DFT results

compound & symmetry & theory & remark & formation energy [eV/atom] \\
\hline
SrMgIn2 & Fm-3m & mBEEF & - & -0.35 \\
PbPtS$_{3}$Te & P3m1, No. 156 & LDA & doubtful: it includes the strain energy of another functional's geometry & -0.24 \\
WPt$_{2}$Cu & P4/mmm, No. 123 & LDA & - & -0.28 \\
ordered Ba$_{0.5}$Ca$_{0.5}$CuP & P-3m1, No. 164 & HSE06 & - & -0.92 \\